Simulation summary

Q: What does r2SCAN+rVV10 with HSE06 band edges give for P6$_{3}$/mmc InGaO$_{3}$ (11$\bar{2}$0) contacted by Fm$\bar{3}$m vanadium nitride (100) (remark: this method failed a lab check: a barrier's change between two metals on one substrate)?
A: The n-type Schottky barrier is 0.01 eV and the p-type Schottky barrier is 3.28 eV.

Q: What does r2SCAN+rVV10 give for the P2$_{1}$2$_{1}$2 Pd$_{7}$Se$_{4}$ (100)/P4/nmm tin monoxide (001) interface?
A: The shortest distance across the interface is 2.58 Å and the potential step due to the interface dipole is 0.98 eV.